First-principles data

Task: estimate the PBEsol+SOC result for UHg$_2$ intermetallic in P6/mmm.
Answer: magnetization M 0.99 μB per atom

Q: What does SCAN+rVV10 give for Fe$_{13}$Ge$_3$ (iron germanide) in Pm$\bar{3}$m?
A: The magnetization M is 2.07 μB per atom.

Q: What does BEEF-vdW give for the (010) surface plane of SrCuMnSe$_3$ (strontium copper manganese selenide) in P2$_1$/m (3.9-Å-thick slab)?
A: The magnetization M is 0.67 μB per atom.

Q: What does HSE06 give for CoNiAg$_{14}$ intermetallic in Cmmm?
A: The magnetization M is 0.11 μB per atom.